DFT results

With DFT-PBEsol, we obtain for a (010)-oriented Ga4Au2Sr3 surface (C2/m, no. 12) (4.5 Å thick layer) a computed E_g of 0.00 eV. Calculations on a (11-20)-oriented GaNiTa surface (P-6m2, no. 187) (8.2 Å thick layer) with PBEsol+DMFT yield a computed E_g of 0.00 eV. Calculations on Al3CuRu (I4mm, no. 107) with r2SCAN+rVV10 (remark: doubtful: it includes the strain energy of another functional's geometry) yield an enthalpy of formation of -0.47 eV per atom. With rev-vdW-DF2, we obtain for SnOsNbLi (F-43m, no. 216) a computed lowest direct band-gap energy E_dir of 1.302 eV. With DD-RSH-CAM, we obtain for Sn substituting for Ca in CaAl2O4 (P21/m) (1 in 4) a computed widest band gap in the vicinity of the Fermi level of 5.850 eV and a computed E_LUMO − E_HOMO of 5.850 eV. Calculations on a neutral Se vacancy defect (site 4 of 4) in Mo3NbSe8 (P-6m2, no. 187) (36 atoms per supercell, pure elements as reference) with DFT (LDA) (remark: doubtful: it includes the strain energy of another functional's geometry) yield an E_form of 3.55 eV. Calculations on N replacing S in Hf2CS (R3m, no. 160) (x_N = 11.1%) with DFT-r2SCAN yield a lattice constant a of 3.349 Å, a unit-cell parameter c of 18.03 Å, a mean dopant–neighbour distance over the 6 closest atoms of 2.526 Å and an atomic volume change ΔΩ/Ω_0 of -1.708 %. Calculations on a (110)-oriented Rh5Hf4Sc surface (P4/mmm, no. 123) (9.2 Å thick layer) with HISS yield a work function of 4.16 eV. With LDA+U, we obtain for a (001)-oriented CuSrO4 surface (P-1, no. 2) (12.2 Å thick layer) (remark: doubtful: it includes the strain energy of another functional's geometry) a surface energy σ of 0.90 J/m^2. Calculations on As replacing O (site 2 of 4) in SnTi3O8 (P2, no. 3) (sublattice concentration 1/16) with DFT-r2SCAN yield a substitution energy of 7.81 eV. Calculations on a (100) film of CdRb2F2Cl2 (slab thickness of about 9 Å, surface indexed in the ordered cell) with HSE12s yield an ionisation energy of 7.32 eV. With DFT-PBEsol, we obtain for In2AuPd5 (I4/mmm, no. 139) a volume per atom of 16.0 Å³/atom.